Calculated properties

ωB97M-V//ωB97X-D3(BJ) gives the gas-phase dissociative ionization e⁻ + BMe2(OiPr) → BMe2⁺ + OiPr + 2 e⁻ (remark: not checked against measurements) a thermochemical threshold at 0 K of 11.80 eV.

PBE0-D3(BJ)//ωB97X-D3(BJ) predicts that the gas-phase dissociative ionization e⁻ + GeMe2F → GeMe2 + F⁺ + 2 e⁻ (remark: not checked against measurements; a structure keeps a stray imaginary mode) has a thermochemical threshold at 0 K of 21.78 eV.